* K2TaNbO6 in Pm: MACE-MPA-0+D3(BJ) (machine-learned potential) average volume per atom 13.1 Å^3/atom
* Ta2WMo2 in C2/m, #12, +1.5% biaxial (001) strain at constant perpendicular cell length: DFT (PBEsol) mean density of states in a window of roughly ±0.2 eV centred on E_F 0.512 states/eV per atom, strain energy 12.42 meV atom⁻¹, average of the two in-plane principal stresses (tension taken as positive) 8.124 GPa
* ordered Al2Se1.5Te1.5 in P2/m, #10, (001)-plane biaxial strain: -0.5%: DFT-LDA calculated energy band gap 0.00 eV
* Ni2InSb in Pmn2_1, #31, under uniaxial strain of -4.5% in the [001] direction: DFT-LDA calculated energy band gap 0.00 eV
* PbTiO2S in P4/mmm, #123: RPBE calculated energy band gap 0.42 eV
* Cd2ZnSSe2 in Cm, #8, (100)-plane biaxial strain: -2%: DFT (PBEsol) average volume per atom 24.6 Å^3/atom
* HgMg2SeTe2 in P3m1, #156: PET-OMAD-S+D3(BJ) (machine-learned potential) min. optical phonon freq. at Γ (imag. as negative) 18.47 cm⁻¹
* cubic perovskite AlBiO3, under 5 GPa: PBEsol+D3 average volume per atom 10.3 Å^3/atom